{"compound": "SnSe₅", "space_group": "C2/m", "system": "sheet, 1 layer", "method": "r2SCAN+D3(BJ)", "E_vac − E_CBM [eV]": 5.11}
{"compound": "Rb₂LiAs", "space_group": "Cmcm", "system": "(010) surface, 8.2 Å film", "method": "r²SCAN", "E_vac − E_CBM [eV]": 1.15}
{"compound": "SnO (tin monoxide)", "space_group": "Pca2₁", "system": "sheet, 2 layers", "method": "vdW-DF", "E_vac − E_CBM [eV]": 2.51, "experimental value": "SnO (P4/nmm): electron affinity 3.8 eV (printed film about 4 nm thick, UPS)"}
{"compound": "Pt₃TeS₄Se", "system": "sheet", "method": "optB86b-vdW", "remark": "doubtful", "E_vac − E_CBM [eV]": 4.12}
{"compound": "Cs₂MoOF₅", "system": "(100) film, about 10 Å thick ({110} on the underlying cubic axes), with Cl for the outermost F", "method": "HSE06", "E_vac − E_CBM [eV]": 3.69}
{"compound": "BiAlTe3", "space_group": "P21/m", "system": "(110) surface, 11.1 Å film", "method": "HISS+SOC", "E_vac − E_CBM [eV]": 4.69}
{"compound": "CdSn₂O₂Br₂", "system": "N at the O position (N_O) in a sheet, 16.7% N", "method": "HSE12s", "remark": "doubtful", "E_vac − E_CBM [eV]": 5.34}
{"compound": "ScAgSe2", "space_group": "P212121", "system": "(001) surface, 13.1 Å film", "method": "HSE12s", "E_vac − E_CBM [eV]": 4.69}
{"compound": "In₅NP₃As", "space_group": "R3m", "system": "(112̄0) surface, 8.1 Å film", "method": "r²SCAN", "E_vac − E_CBM [eV]": 4.36}
{"compound": "ScAl5N6", "space_group": "P31m", "system": "(10-10) surface, 4.8 Å film", "method": "HSE06", "E_vac − E_CBM [eV]": 2.96}
{"compound": "YAgS₂", "space_group": "P4̄2₁m", "system": "(001) surface, 4.1 Å film", "method": "HSE06", "E_vac − E_CBM [eV]": 3.14}
{"compound": "CsO4Br", "space_group": "I41/amd", "system": "(001) surface, 7.4 Å film", "method": "GGA-PBEsol", "E_vac − E_CBM [eV]": 3.71}